## Ca2Al3InO8 [Pm]
DFT-r2SCAN results
density ρ: 4.261 g/cm³
mean nearest-neighbour distance: 1.987 Å
cell length a: 5.773 Å
unit-cell parameter b: 3.848 Å
lattice constant c: 7.241 Å
interaxial angle β in the conventional cell: 101.9 degrees

## CaNbO3 [R-3c]
DFT-r2SCAN results
density ρ: 4.851 g/cm³
mean nearest-neighbour distance: 2.096 Å
cell length a: 5.626 Å
lattice constant c: 13.56 Å
average distance from the Ca site to its 12 nearest neighbors: 2.815 Å

## Zr3Pd4As4 [I-42m]
DFT-r2SCAN results
density ρ: 7.438 g/cm³
mean nearest-neighbour distance: 2.613 Å
cell length a: 6.102 Å
lattice constant c: 11.98 Å
average distance from the As site to its 4 nearest neighbors: 2.626 Å

## Sr2ZnSbAs [Cmc21]
DFT-r2SCAN results
density ρ: 4.811 g/cm³
mean nearest-neighbour distance: 2.772 Å
cell length a: 4.427 Å
unit-cell parameter b: 18.60 Å
lattice constant c: 7.330 Å
average distance from the Sb site to its 2 nearest neighbors: 2.640 Å

## A15 Nb3Os
DFT-PBEsol results
density ρ: 11.69 g/cm³
mean nearest-neighbour distance: 2.629 Å
cell length a: 5.107 Å
average distance from the Os site to its 12 nearest neighbors: 2.855 Å
experiment: density 11.59 g/cm³, a = 5.131 Å (A15)

## Zr2HfNbSe8 [C2/m]
r2SCAN+rVV10 results
density ρ: 6.135 g/cm³
mean nearest-neighbour distance: 2.640 Å
cell length a: 12.39 Å
unit-cell parameter b: 7.401 Å
lattice constant c: 8.911 Å
interaxial angle β in the conventional cell: 134.0 degrees

## TaV3CN [Imm2]
DFT-r2SCAN results
density ρ: 8.440 g/cm³
mean nearest-neighbour distance: 1.971 Å
cell length a: 3.918 Å
unit-cell parameter b: 4.280 Å
lattice constant c: 8.442 Å
average distance from the V site to its 3 nearest neighbors: 2.008 Å

## SnO2 [C2/m]
DFT-r2SCAN results
density ρ: 6.534 g/cm³
mean nearest-neighbour distance: 2.056 Å
cell length a: 14.88 Å
unit-cell parameter b: 3.197 Å
lattice constant c: 4.839 Å
interaxial angle β in the conventional cell: 93.22 degrees
experiment: SnO2 (cassiterite, P42/mnm): density 6.95 g/cm³ (single crystal)

## Fr2RbBiH3F3 [Fmm2]
DFT-HSE06 results
density ρ: 5.364 g/cm³
mean nearest-neighbour distance: 2.434 Å
cell length a: 9.785 Å
unit-cell parameter b: 9.958 Å
lattice constant c: 10.17 Å
avg. NN distance (F): 2.382 Å

## W2Ru [P4/mmm]
DFT-r2SCAN results
density ρ: 17.01 g/cm³
mean nearest-neighbour distance: 2.694 Å
cell length a: 3.196 Å
lattice constant c: 8.957 Å
average distance from the W site to its 8 nearest neighbors: 2.714 Å

## PbSnSe2 [R3m]
DFT-HSE06 results
density ρ: 6.766 g/cm³
mean nearest-neighbour distance: 2.877 Å
cell length a: 4.204 Å
lattice constant c: 23.27 Å
average distance from the Se site to the atoms in its nearest-neighbour shell: 3.002 Å

## Pb4Zr3O10 [I4/mmm]
DFT-HSE06 results
density ρ: 8.318 g/cm³
mean nearest-neighbour distance: 2.208 Å
cell length a: 4.148 Å
lattice constant c: 29.29 Å
average distance from the Pb site to the atoms in its nearest-neighbour shell: 2.884 Å

## Ga2Sc2BN5 [Imm2]
DFT-HSE06 results
density ρ: 4.582 g/cm³
mean nearest-neighbour distance: 1.907 Å
cell length a: 3.120 Å
unit-cell parameter b: 3.134 Å
lattice constant c: 22.99 Å
average distance from the Sc site to its 4 nearest neighbors: 2.049 Å

## indium(II) sulfide (InS) [R-3m]
r2SCAN+rVV10 results
density ρ: 4.613 g/cm³
mean nearest-neighbour distance: 2.524 Å
cell length a: 3.874 Å
lattice constant c: 24.41 Å
average distance from the In site to its 4 nearest neighbors: 2.591 Å
experiment: InS (Pnnm): density 5.18 g/cm³

## Ca2PbWO6 [C2/m]
DFT-HSE06 results
density ρ: 6.593 g/cm³
mean nearest-neighbour distance: 2.050 Å
cell length a: 9.979 Å
unit-cell parameter b: 5.844 Å
lattice constant c: 5.750 Å
interaxial angle β in the conventional cell: 121.6 degrees

## Nb4Pt [C2/m]
DFT-r2SCAN results
density ρ: 10.92 g/cm³
mean nearest-neighbour distance: 2.748 Å
cell length a: 13.41 Å
unit-cell parameter b: 4.656 Å
lattice constant c: 2.780 Å
interaxial angle β in the conventional cell: 96.83 degrees